Simulation summary

α-quartz SiO2 (P3221), interstitial As / DFT-r2SCAN (remark: the spin is unsure; a lower state may be missing) / local moment on the As atom (charge +2, in its PAW sphere) 0.46 μB / local moment on the As atom (charge 0, in its PAW sphere) 0.40 μB / local moment on the As atom (charge -2, in its PAW sphere) 0.42 μB
macedonite (lead titanate), substitutional arsenic impurity at the oxygen site, site 1b, first coordination shell 1 × Ti, average site–Ti distance 1.76 Å / DFT-r2SCAN (remark: the spin is unsure) / local moment on the As atom (charge 0, in its PAW sphere) 0.29 μB